{"formula": "Co6Ni2SiGe3", "sg": "#6", "xc": "MACE-MPA-0 (machine-learned potential)", "formation enthalpy [eV atom⁻¹]": -0.26}
{"formula": "L12 Fe3Pt", "sg": "Pm-3m", "case": "(111) surface, 4.3 Å film", "xc": "vdW-DF-cx", "remark": "doubtful: it includes the strain energy of another functional's geometry", "surface energy γ [J/m²]": 2.65}
{"formula": "TaWMo2Ge4Si4", "sg": "Imm2", "xc": "PBEsol", "remark": "doubtful: it includes the strain energy of another functional's geometry", "alloy formation enthalpy from the Amm2 parent compounds WMoGe2Si2 and TaMoGe2Si2 [meV/atom]": 4.958}
{"formula": "Ni2Si", "sg": "Fm-3m", "case": "neutral Ni vacancy, 24-atom cell, Ni-rich", "xc": "SevenNet-l3i5 (machine-learned potential)", "defect formation energy [eV]": 1.10}
{"formula": "Hf2Ti2VN5", "sg": "#44", "xc": "SevenNet-l3i5 (machine-learned potential)", "bulk modulus B0 [GPa]": 262}
{"formula": "TaNbSSe3", "sg": "#156", "case": "V_S⁰, 24-atom supercell, referenced to the pure elements", "xc": "LDA", "remark": "doubtful: it includes the strain energy of another functional's geometry", "defect formation energy [eV]": 2.94}
{"formula": "(100)-oriented ZrCuSiP surface", "sg": "#129", "case": "5.3 Å thick film", "xc": "PBEsol", "average nearest-neighbor distance ⟨dNN⟩ [Å]": 2.430, "extent of the slab's atomic coordinates along the surface normal [Å]": 3.616, "shortest interatomic distance [Å]": 2.273}
{"formula": "LaLuO3", "sg": "#156", "case": "Hf_Lu, 1 out of 6", "xc": "PBE", "total spin magnetic moment of the cell [μ_B]": 1.002, "highest spin moment of any atom [μ_B]": 0.178}
{"formula": "Li3AlGa2S3Se3", "sg": "#8", "case": "Al_i⁰, simulation box of 36 atoms", "xc": "rVV10", "computed widest band gap in the vicinity of the Fermi level [eV]": 0.317, "computed energy separation between the highest filled and lowest empty states [eV]": 0.000}
{"formula": "niccolite (NiAs)", "case": "(11-20)-oriented surface, 7.3 Å thick film", "xc": "revPBE", "density of states N(E) averaged over approximately EF ± 0.4 eV [states/eV per atom]": 0.634}
{"formula": "HfRh3", "sg": "#221", "case": "Ti_Hf, 1 out of 8", "xc": "r2SCAN", "lattice parameter a [Å]": 3.903, "average distance from the impurity site to the 12 nearest atoms [Å]": 2.725, "ΔV/V (per-atom volumes) [%]": -0.801}
{"formula": "Mg2Zn2Si4P5N3", "sg": "#1", "xc": "r2SCAN", "computed band gap Eg [eV]": 1.45}